Computed values

r2SCAN meta-GGA gives Zr2Ru5GaSi2 (P4/mbm) an ε″ (interband, 3 eV) of 22 and an ε″ (interband, 5 eV) of 11.
r2SCAN+rVV10 predicts that Ca2AuSb (P4/mmm) has a ρ × λ (worst axis) of 68.8 ×10⁻¹⁶ Ω m².
r2SCAN meta-GGA predicts that RbV2SbO8 (C2/m) has a hole effective mass along b of 1.9 m₀ and an effective hole mass 17° away from the [10−1] direction of 4.0 m₀.
r2SCAN+rVV10 gives Ag5Br4F (R3m) a VB1–VB2 splitting of 0.00 eV.
r2SCAN meta-GGA predicts that HfTaNb14 (Cmmm) has a formation enthalpy of 0.0 eV atom⁻¹.
r2SCAN meta-GGA predicts that BaMg2AgAu4 (R-3m) has a B0 of 60 GPa.
r2SCAN meta-GGA predicts that Au2GaSb (R3m) has a gold 5d density of states at the Fermi energy per eV per gold atom of 0.092, a gallium 4s density of states at the Fermi energy per eV per gallium atom of 0.12, a gallium 4p density of states at the Fermi energy per eV per gallium atom of 0.32, an antimony 5s density of states at the Fermi energy per eV per antimony atom of 0.059 and an antimony 5p density of states at the Fermi energy per eV per antimony atom of 0.46.
r2SCAN+rVV10 gives C12H9Br2O4P (Pc) a formation enthalpy of -0.4 eV atom⁻¹.
r2SCAN+U predicts that FeIrO5 (P-1) has a number of electrons in occupied 3d states per Fe atom of 5.6, a Fe 3d-band center vs. EF (occupied states) of -5.92 eV, a number of electrons in occupied 5d states per Ir atom of 5.9, an Ir 5d-band center vs. EF (occupied states) of -5.58 eV, a number of electrons in occupied 2p states per O atom of 4.8 and an O 2p-band center vs. EF (occupied states) of -3.49 eV.
r2SCAN meta-GGA predicts that LaSiP3 (Pna2_1) has an E_hull of 0.0 meV per atom, a cohesion energy of 4.63 eV atom⁻¹ and a density of 3.90 g/cm³.
r2SCAN meta-GGA gives Ta3AlC2 (P63/mmc) an average interband ε₂ between 800 and 2500 nm of 29.
r2SCAN+U predicts that K2CaNpF8 (I-4m2) has a net magnetic moment μ of 0.2 μ_B/atom.
HSE06 hybrid DFT predicts that Sr2CuP2 (C2/m) has a theoretical E_gap of 0.4 eV.
r2SCAN meta-GGA gives La3Pd2Pt2Ge4 (Immm) a reflectance at 450 nm of 38 %, a reflectance at 550 nm of 37 %, a reflectance at 633 nm of 42 % and a reflectance at 650 nm of 44 %.
r2SCAN+rVV10 gives Rb4Ce3BiS8 (R-3m) a VBM-referenced center of mass of the occupied Bi 6s partial DOS of -11.17 eV, a number of electrons in occupied 6p states per Bi atom of 2.1, a number of electrons in occupied 3p states per S atom of 4.9 and a VBM-referenced center of mass of the occupied S 3p partial DOS of -3.04 eV.
r2SCAN meta-GGA gives HfCu2Zn (P6_3/mmc) an unscreened Drude plasma energy of 4.43 eV, a minimum unscreened plasma energy over polarizations of 3.49 eV, an energy of the lowest-lying plasmon of 14.12 eV, an opaque-surface solar absorptance α_sol of 46 %, a daylight transmittance of a 10 nm film of 30 % and a spectral width of the hyperbolic regime of 0.00 eV.
r2SCAN shifted to the HSE06 gap + spin-orbit coupling gives Rb6PbCl8 (R-3) an index of refraction at 589 nm for light polarized perpendicular to the c-axis of 1.71 and a refractive index along the c axis at 589 nm of 1.70.
r2SCAN meta-GGA gives La5RhAu2 (Pbam) a modulus of rigidity of 14.0 GPa, a Young's modulus of 38.3 GPa, a Poisson's ratio of 0.37, a density of 8.27 g/cm³, a bulk modulus (K) of 47.1 GPa and a universal elastic anisotropy (AU) of 0.15.
r2SCAN+rVV10 gives Pt5IrSe12 (C2/m) a formation enthalpy of -0.4 eV atom⁻¹.
r2SCAN meta-GGA predicts that Mg12ZnGa3 (P4/mmm) has a zinc 3d density of states at the Fermi energy per eV per zinc atom of 0.005, a gallium 4s density of states at the Fermi energy per eV per gallium atom of 0.050 and a gallium 4p density of states at the Fermi energy per eV per gallium atom of 0.60.
r2SCAN meta-GGA gives NiTiSnS3 (P2_1/m) a B0 of 34 GPa.
r2SCAN meta-GGA gives ZnIn7 (Fm-3m) a reflectance at 450 nm of 91 %, a reflectance at 550 nm of 91 %, a reflectance at 633 nm of 90 % and a reflectance at 650 nm of 90 %.
HSE06 hybrid DFT gives Ba2CrH7 (C2/c) a theoretical direct band gap of 4.23 eV.
r2SCAN+rVV10 predicts that Fe2VS3 (P2_1/m) has a C44 of 39.9 GPa, a C55 of 29.4 GPa, a C66 of 22.2 GPa, a C15 of 12.1 GPa, a C25 of 11.3 GPa and a C35 of 32.0 GPa.